At the r²SCAN level, Ga<sub>2</sub>MgSc (P4/mmm) shows a reflectance at 450 nm of 65 %, a reflectance at 550 nm of 65 %, a reflectance at 633 nm of 62 % and a reflectance at 650 nm of 61 %.